{"compound": "Cd2HgMgO4", "space_group": "#65", "method": "r²SCAN", "remark": "doubtful: the cell and its end members may not have kept one structure", "excess enthalpy over a mechanical mixture of Cmmm MgCd3O4 and Cmmm MgHg3O4 [meV atom⁻¹]": -7.136}